Calculated properties

MACE-MPA-0 (machine-learned potential) run on Hf₂SSeTe₂ (#8), Cl_S (site 2 of 2), 1 in every 4 substituted (remark: doubtful: it includes the strain energy of another functional's geometry) finished: substitution energy E_sub = -0.12 eV
PBE run on NaCl-type SnSe, Al_Sn, 1 in every 16 substituted (remark: doubtful: it includes the strain energy of another functional's geometry) finished: substitution energy E_sub = 0.35 eV
PBEsol run on CsAgF3 (I4/mcm), K substituting for Cs, 1 in 6 finished: substitution energy E_sub = 0.21 eV
SevenNet-0+D3(BJ) (machine-learned potential) run on InGaAl2O6 (R3), Sn substituting for In, 1 in 4 finished: substitution energy E_sub = 0.44 eV
MACE-MPA-0 (machine-learned potential) run on Ba₂Fe₄S₃Se₃ (#38), Br_Se (4-fold site), 1 in every 6 substituted finished: substitution energy E_sub = 0.48 eV
MACE-MPA-0 (machine-learned potential) run on CoNi₂Al₃ (#164), Zn_Co, 1 in every 6 substituted finished: substitution energy E_sub = 1.28 eV
RPBE+D3 run on Ga₂InN₃ (#156), Mg_In, 1 in every 4 substituted (remark: doubtful: it includes the strain energy of another functional's geometry) finished: substitution energy E_sub = -0.86 eV
PBEsol run on PtSTe (#156), Bi_Te, 1 in every 9 substituted finished: substitution energy E_sub = -0.04 eV
RPBE run on TaSiC₂ (#186), In_Si, 1 in every 8 substituted (remark: doubtful: it includes the strain energy of another functional's geometry) finished: substitution energy E_sub = 1.73 eV
LDA run on In₂Ga₂SSe₃ (#156), Ge_Ga (site 2 of 2), 1 in every 8 substituted (remark: doubtful: it includes the strain energy of another functional's geometry) finished: substitution energy E_sub = 1.43 eV
LDA run on In₂GaAlO₆ (#146), Zn_Al, 1 in every 4 substituted (remark: doubtful: it includes the strain energy of another functional's geometry) finished: substitution energy E_sub = 6.11 eV
r2SCAN run on Ta2NbIr (Fm-3m), Hf substituting for Nb, 1 in 8 finished: substitution energy E_sub = 0.93 eV
PET-OMat-S (machine-learned potential) run on ordered GeTe₀.₅Se₀.₅ (#160), Bi_Te (site 2 of 2), 1 in every 8 substituted finished: substitution energy E_sub = 1.02 eV
PBE+D3(BJ) run on CuBiOTe (#129), Sb_Te, 1 in every 8 substituted (remark: doubtful: it includes the strain energy of another functional's geometry) finished: substitution energy E_sub = 0.65 eV
PBE run on Al4GeO8 (C2/m), Co substituting for Al (6-fold site), 1 in 8 (remark: doubtful: it includes the strain energy of another functional's geometry) finished: substitution energy E_sub = 5.41 eV
SevenNet-0+D3(BJ) (machine-learned potential) run on MoSeTe (P-6m2), Sb substituting for Se, 1 in 8 finished: substitution energy E_sub = 0.91 eV
PBE run on orthorhombic OsB₂, Fe_Os, 1 in every 8 substituted (remark: doubtful: it includes the strain energy of another functional's geometry) finished: substitution energy E_sub = -0.06 eV
PBEsol run on LaRu₂P₂ (#139), Sb_P, 1 in every 10 substituted finished: substitution energy E_sub = 1.64 eV
r2SCAN run on SrAg₂Si₂ (#139), Sn_Si, 1 in every 10 substituted (remark: doubtful: it includes the strain energy of another functional's geometry) finished: substitution energy E_sub = 0.01 eV
WC run on ZrO2 (P42/nmc), Sc substituting for Zr, 1 in 8 (remark: doubtful: it includes the strain energy of another functional's geometry) finished: substitution energy E_sub = 2.67 eV
r2SCAN run on YSe (I4/mmm), Cl substituting for Se, under -2.4% of biaxial strain in the (001) plane, 1 in 16 (remark: doubtful: it includes the strain energy of another functional's geometry) finished: substitution energy E_sub = 1.33 eV
r²SCAN+rVV10 run on AuCu3Sn4 (P-3m1), Fe substituting for Cu (next to 1 Au, 1 Cu and 6 Sn), 1 in 12 (remark: doubtful: it includes the strain energy of another functional's geometry) finished: substitution energy E_sub = 0.65 eV
r²SCAN+D3(BJ) run on Hg4Se3Te (P3m1), In substituting for Hg (site 1 of 4), 1 in 16 (remark: doubtful: it includes the strain energy of another functional's geometry) finished: substitution energy E_sub = -0.52 eV
PET-OMat-S (machine-learned potential) run on Ti3HfCN3 (R3m), Bi substituting for Hf, 1 in 4 finished: substitution energy E_sub = 7.94 eV